Calculated properties

According to rVV10, an isolated sheet of InGaS2Se in No. 36 (2-layer) has a theoretical band gap of 1.27 eV.
At the HSE06 level, the (010) surface of Hg3S2Se in No. 9 (film 6.3 angstroms in thickness) shows a theoretical band gap of 1.62 eV.
According to r²SCAN, the (11-20) surface of zinc hafnium nitride ZnHfN2 in No. 156 (film 6.5 angstroms in thickness) has a theoretical band gap of 2.48 eV.
At the HSEsol level, InGaSe3 in Cmc21 shows a theoretical band gap of 1.68 eV.
At the SCAN+rVV10 level, the (010) surface of Cu2ZnSiO4 in No. 12 (film 7.0 angstroms in thickness) shows a theoretical band gap of 1.21 eV.
According to PBEsol+DMFT, the (010) surface of Sc-Co-Cu compound Sc3CoCu2 in No. 65 (film 6.7 angstroms in thickness) has a theoretical band gap of 0.00 eV.
At the HSE06+D3 level, SnGeSe4 in P21/m shows a theoretical band gap of 0.87 eV.
According to HISS, the (100) surface of Cs2NiCl5 in I4mm (18.0 Å film) has a theoretical band gap of 2.07 eV.